With r2SCAN, we obtain for Mo substituting for Cu at the (211) twin boundary in θ-CuAl2 (substituting for Cu 3.1 Å from the boundary plane, one solute atom per 0.74 nm²) (remark: not checked against measurements) an E_seg vs. substitutional solute in bulk CuAl2 (E_seg < 0: segregation favored) of -0.29 eV.